MACE-MPA-0 (machine-learned potential) run on ScZrGe2As2 in P4mm finished: bulk modulus = 82 GPa
r²SCAN run on monoclinic SrTiO3 in P21/m, ε_[001] = -3%, uniaxial finished: static dielectric constant = 10.6 [experiment: unstrained SrTiO3 (perovskite, Pm-3m): static permittivity = 300 (298 K)]
LDA run on monoclinic Sn2PbGeSe2Te2 in Pm (remark: doubtful) finished: mean electron effective mass = 0.25 electron masses
MS2 run on HfIr in P4/mmm finished: volume = 16.9 Å³ per atom
HSE06 run on monoclinic PdPt5 in C2/m finished: volume = 15.1 Å³ per atom
LDA (VWN) run on tetragonal CuAgB2S4 in I-4 finished: hole mass (harmonic mean over directions) = 0.760 m_e
rVV10 run on cubic CsPN2 in Fd-3m finished: formation energy = -0.43 eV per atom
GGA-PBEsol run on gamma-Nb4N3 in I4/mmm finished: formation energy = -1.17 eV per atom
GGA-PBEsol run on rhombohedral Hf3Al5B in R32 finished: density of states within about 0.4 eV of the Fermi level = 0.385 states/eV per atom, shear modulus (Hill average) = 64.51 GPa, Young's modulus (Hill average) = 165.1 GPa, highest zone-centre vibration of the computed cell = 469.4 cm⁻¹, Poisson's ratio (Hill average) = 0.279, longitudinal speed of sound in a polycrystal = 5.190 km/s
GGA-PBEsol run on monoclinic ordered Mo0.75W0.25C in Cm finished: mean distance from W to its 5 nearest neighbours = 2.122 Å, mean distance from Mo to its 5 nearest neighbours = 2.130 Å
HSE06 run on trigonal SrCa2F6 in P-31m finished: volume = 17.1 Å³ per atom
Hartree-Fock run on tetragonal ordered Hg0.8Zn0.2S in I-4m2, ε_[100] = +0.5%, uniaxial finished: volume = 26.6 Å³ per atom